Formula; Space group; System; Theory; Vacuum work function [eV]
rock-salt InN; Fm-3m; (100) slab; r2SCAN+rVV10; 4.32
AcPdGe2; Immm; (103) slab; r²SCAN; 3.41
LaScAu; Pnma; (010) slab; r²SCAN; 3.13
BaCu2; P6/mmm; (10-12) surface; PBE; 2.36
Hf2Ni; I4/mcm; (101) slab, spin-paired calculation; r²SCAN; 3.69
BaLu2Rh6; P-3m1; (0001) slab; PBE; 2.12
B1 CdSe; -; (100) slab; r²SCAN; 5.15
NbRuBi; I4/mmm; (001) slab; r2SCAN+rVV10; 4.09
CaAu; Cmcm; (010) slab; PBE; 2.66
BaThSc2Si2; P4/nmm; (001) slab; r²SCAN; 2.23
Zr2Nb2Pb2C3; P-3m1; (0001) slab; r2SCAN+rVV10; 4.72
ZrGeTe; P4/nmm; (001) slab; r2SCAN+rVV10; 4.82
Ba2PtHg; Fm-3m; (311) slab; r²SCAN; 2.29
MoAl12; Im-3; (310) surface; r²SCAN; 4.20
NaCu4S4; P-3m1; (10-10) slab; PBE; 4.41
Mg5Cu3Sb5; Imm2; (010) slab; r²SCAN; 4.54